Simulation summary

tetragonal Sc4Ru [I4/m] by PET-OMat-S (machine-learned potential) (remark: without LO-TO splitting) => highest zone-center phonon 255 cm-1
orthorhombic C13H9NSe [P2_12_12_1], at 2 GPa by r2SCAN+D3(BJ) (remark: without LO-TO splitting) => highest zone-center phonon 3239 cm-1
orthorhombic In5AuSb6 [C222] by PET-MAD-S 1.6 (machine-learned potential) (remark: without LO-TO splitting) => highest zone-center phonon 174 cm-1
hexagonal CdAl2C [P6_3/mmc] by MACE-MPA-0 (machine-learned potential) (remark: without LO-TO splitting) => highest zone-center phonon 479 cm-1
TaZnGa2 [P4/mmm] by BEEF-vdW (remark: without LO-TO splitting) => highest zone-center phonon 211 cm-1
rhombohedral MgAl2PbO6 [R3] by MACE-MPA-0 (machine-learned potential) (remark: without LO-TO splitting) => highest zone-center phonon 625 cm-1
PbWS2Se2 [C2/m] by rVV10 (remark: without LO-TO splitting) => highest zone-center phonon 320 cm-1
tetragonal Ag2CuAl2 [I4/mmm] by HISS (remark: without LO-TO splitting) => highest zone-center phonon 289 cm-1
tetragonal CSe2 [P4_2/mnm], at 2 GPa by vdW-DF3-opt1 (remark: without LO-TO splitting) => highest zone-center phonon 1277 cm-1
Ta4Mn3 [I4/mmm] by PET-OMat-S (machine-learned potential) (remark: without LO-TO splitting) => highest zone-center phonon 282 cm-1
monoclinic Sn4SSeTe2 [C2/m] by SevenNet-0 (machine-learned potential) (remark: without LO-TO splitting) => highest zone-center phonon 144 cm-1
monoclinic TaCu5Au4 [C2/m] by EAM (force field) (remark: without LO-TO splitting) => highest zone-center phonon 212 cm-1
hexagonal SrPdAs [P-6m2] by AM05 (remark: without LO-TO splitting) => highest zone-center phonon 221 cm-1
tetragonal WGa8 [I4/mmm] by MACE-MPA-0 (machine-learned potential) (remark: without LO-TO splitting) => highest zone-center phonon 143 cm-1
triclinic C12H10N2Te2 [P1] by r2SCAN+D3(BJ) (remark: without LO-TO splitting) => highest zone-center phonon 3127 cm-1
cubic EuPd5 [F-43m] by PET-OMat-S (machine-learned potential) (remark: without LO-TO splitting) => highest zone-center phonon 269 cm-1